First-principles data

B2GP-PLYP-D3(BJ)//ωB97X-D3(BJ) run on electron-impact fragmentation of Ge2H6 gas into the cation GeH2(GeH3)⁺ and the atomic anion H⁻ (remark: not checked against measurements) finished: thermochemical threshold at 0 K = 10.28 eV
PBE0-D3(BJ)//ωB97X-D3(BJ) run on the gas-phase ion-pair formation e⁻ + Sn(OAc) → Sn⁺ + OAc⁻ + e⁻ (remark: not checked against measurements) finished: thermochemical threshold at 0 K = 8.04 eV
B2GP-PLYP-D3(BJ)//ωB97X-D3(BJ) run on gas-phase EI fragmentation MoO2Cl2(AsH3) + e⁻ → [MoO2Cl(AsH3)]⁺ + Cl + 2e⁻ (remark: not checked against measurements) finished: thermochemical threshold at 0 K = 10.88 eV
r2SCAN-D4//ωB97X-D3(BJ) run on gas-phase dissociative ionization e⁻ + SiMe3(dmp) → SiMe3⁺ + dmp + 2 e⁻, dmp: 3-dimethylaminopropyl (remark: not checked against measurements) finished: thermochemical threshold at 0 K = 9.76 eV
CCSD(T)//ωB97X-D3(BJ) run on gas-phase dissociative ionization e⁻ + TiCl(NMe2) → Ti(NMe2) + Cl⁺ + 2 e⁻ (remark: not checked against measurements; a ground state's spin is unsure) finished: thermochemical threshold at 0 K = 18.14 eV
r2SCAN-D4//ωB97X-D3(BJ) run on the gas-phase dissociative electron attachment e⁻ + HfCl3(acac) → HfCl3⁻ + acac, acac: acetylacetonato (remark: not checked against measurements) finished: thermochemical threshold at 0 K = 4.40 eV
ωB97M-V//ωB97X-D3(BJ) run on the gas-phase dissociative ionization e⁻ + Se(tBu)Cl → Se(tBu)⁺ + Cl + 2 e⁻ (remark: not checked against measurements) finished: thermochemical threshold at 0 K = 11.14 eV
PBE0-D3(BJ)//ωB97X-D3(BJ) run on the gas-phase dissociative electron attachment e⁻ + MnO3Cl → MnO3 + Cl⁻ (remark: not checked against measurements; the double hybrid and the other functionals disagree) finished: thermochemical threshold at 0 K = -1.22 eV
CCSD(T)//ωB97X-D3(BJ) run on gas-phase dissociative ionization e⁻ + HfCpMe2 → HfMe2⁺ + Cp + 2 e⁻ (remark: not checked against measurements) finished: thermochemical threshold at 0 K = 10.98 eV
CCSD(T)//ωB97X-D3(BJ) run on electron-impact fragmentation of SnH(SiH3) gas into the cation Sn(SiH3)⁺ and the atomic anion H⁻ (remark: not checked against measurements) finished: thermochemical threshold at 0 K = 8.97 eV
r2SCAN-D4//ωB97X-D3(BJ) run on gas-phase dissociative ionization e⁻ + ZrCl2(OiPr) → ZrCl2⁺ + OiPr + 2 e⁻ (remark: not checked against measurements) finished: thermochemical threshold at 0 K = 12.40 eV
ωB97M-V//ωB97X-D3(BJ) run on gas-phase dissociative electron attachment e⁻ + SiH3(nPr) → SiH2(nPr) + H⁻ (remark: not checked against measurements) finished: thermochemical threshold at 0 K = 3.20 eV
r2SCAN-D4//ωB97X-D3(BJ) run on dissociative ionization of gaseous C3F6 by electron impact to give rearranged CF3CFCF⁺, neutral F and 2 outgoing electrons, parent molecule: hexafluoropropene finished: thermochemical threshold at 0 K = 12.59 eV
CCSD(T)//ωB97X-D3(BJ) run on gas-phase dissociative electron attachment e⁻ + MoOCl(NMe2) → MoO(NMe2)⁻ + Cl (remark: not checked against measurements; some of this molecule's thresholds have a large triples correction; a ground state's spin is unsure) finished: thermochemical threshold at 0 K = 3.57 eV
B2GP-PLYP-D3(BJ)//ωB97X-D3(BJ) run on the gas-phase dissociative electron attachment e⁻ + GaPhCl2 → GaCl2 + Ph⁻ (remark: not checked against measurements) finished: thermochemical threshold at 0 K = 2.71 eV
ωB97M-V//ωB97X-D3(BJ) run on gas-phase dissociative electron attachment e⁻ + ZrCp(OH) → ZrCp + OH⁻ (remark: not checked against measurements; a ground state's spin is unsure) finished: thermochemical threshold at 0 K = 3.97 eV
PBE0-D3(BJ)//ωB97X-D3(BJ) run on loss of Cl⁻ from RhCl(PF3)2 on gas-phase electron attachment to leave neutral Rh(PF3)2 (remark: not checked against measurements) finished: thermochemical threshold at 0 K = 0.13 eV
r2SCAN-D4//ωB97X-D3(BJ) run on loss of Br⁻ from AlFBr on gas-phase electron attachment to leave neutral AlF (remark: not checked against measurements) finished: thermochemical threshold at 0 K = -0.74 eV
ωB97M-V//ωB97X-D3(BJ) run on the gas-phase dissociative ionization e⁻ + RhCp(N2) → RhCp + N2⁺ + 2 e⁻ (remark: not checked against measurements; a ground state's spin is unsure) finished: thermochemical threshold at 0 K = 16.59 eV
PBE0-D3(BJ)//ωB97X-D3(BJ) run on loss of Cl⁻ from NbCl3 on gas-phase electron attachment to leave neutral NbCl2 (remark: not checked against measurements) finished: thermochemical threshold at 0 K = 0.77 eV
B2GP-PLYP-D3(BJ)//ωB97X-D3(BJ) run on the gas-phase ion-pair formation e⁻ + i-C3F7I → i-C3F7⁺ + I⁻ + e⁻, parent molecule: heptafluoro-2-iodopropane (remark: not checked against measurements) finished: thermochemical threshold at 0 K = 9.21 eV
CCSD(T)//ωB97X-D3(BJ) run on gas-phase electron-impact dissociative ionization e + Mo(CO)(PF3) → Mo(CO)⁺ + PF3 + 2e (remark: not checked against measurements; some of this molecule's thresholds have a large triples correction; a ground state's spin is unsure) finished: thermochemical threshold at 0 K = 7.88 eV
PBE0-D3(BJ)//ωB97X-D3(BJ) run on gas-phase ion-pair formation e⁻ + GeMe3(NEt2) → GeMe3⁻ + NEt2⁺ (rearranged) + e⁻ (remark: not checked against measurements) finished: thermochemical threshold at 0 K = 7.09 eV
CCSD(T)//ωB97X-D3(BJ) run on the gas-phase dissociative ionization e⁻ + SiCl(NH2) → SiCl + NH2⁺ + 2 e⁻ (remark: not checked against measurements) finished: thermochemical threshold at 0 K = 15.61 eV
ωB97M-V//ωB97X-D3(BJ) run on the gas-phase dissociative ionization e⁻ + Cu(allyl)2 → Cu(allyl)⁺ + allyl + 2 e⁻ (remark: not checked against measurements) finished: thermochemical threshold at 0 K = 8.63 eV
CCSD(T)//ωB97X-D3(BJ) run on gas-phase ion-pair formation e⁻ + InCpMe → InCp⁺ + CH3⁻ + e⁻ (remark: not checked against measurements) finished: thermochemical threshold at 0 K = 7.97 eV
B2GP-PLYP-D3(BJ)//ωB97X-D3(BJ) run on gas-phase dissociative electron attachment e⁻ + Mg(tBu)Cl → Mg(tBu)⁻ + Cl (remark: not checked against measurements) finished: thermochemical threshold at 0 K = 3.82 eV
B2GP-PLYP-D3(BJ)//ωB97X-D3(BJ) run on gas-phase dissociative electron attachment e⁻ + SiF3(dmp) → SiF3⁻ + dmp, dmp: 3-dimethylaminopropyl (remark: not checked against measurements) finished: thermochemical threshold at 0 K = 2.00 eV
B2GP-PLYP-D3(BJ)//ωB97X-D3(BJ) run on dipolar dissociation (DD) channel e⁻ + ZrF3(NH2) → [NH2]⁻ + [ZrF3]⁺ + e⁻ (gas phase) (remark: not checked against measurements) finished: thermochemical threshold at 0 K = 11.65 eV
r2SCAN-D4//ωB97X-D3(BJ) run on gas-phase dissociative electron attachment e⁻ + Ta(NEtMe) → Ta⁻ + NEtMe (remark: not checked against measurements; an atom's spin-orbit lowering may be too small) finished: thermochemical threshold at 0 K = 3.44 eV
r2SCAN-D4//ωB97X-D3(BJ) run on appearance of F⁺ from gaseous TaFCl2 under electron impact (co-products: TaCl2 + 2 e⁻) (remark: not checked against measurements; a ground state's spin is unsure) finished: thermochemical threshold at 0 K = 24.01 eV
CCSD(T)//ωB97X-D3(BJ) run on gas-phase dissociative electron attachment e⁻ + MgCpH → MgH⁻ + Cp (remark: not checked against measurements) finished: thermochemical threshold at 0 K = 2.88 eV